Calculated properties

With optB88-vdW//rev-vdW-DF2, we obtain for the reaction AlH(acac)* → Al(acac)* + H* on Mo(110) (acac: acetylacetonate) (remark: the same calculation in rev-vdW-DF2 missed its lab check; no saddle, as the path falls straight to the products) a peak energy of the proposed reaction pathway with respect to the adsorbed reactant of 0.18 eV. Calculations on RuO2(ads) → RuO(ads) + O(ads) on Ru(0001) at a Si precoverage of 15.7 nm⁻² (1.02 nm² cell) with r²SCAN+rVV10//rev-vdW-DF2 (remark: the same calculation in rev-vdW-DF2 missed its lab check on clean surfaces' barriers; the layer is metastable; no saddle was found on the path; the top lies below the separated reactants or products) yield a peak energy of the proposed reaction pathway with respect to the adsorbed reactant of -0.02 eV, an energy at the proposed path's maximum minus that of the non-interacting adsorbed products of 0.55 eV and an apparent barrier along the proposed path, referenced to the gas-phase reactant of -7.40 eV.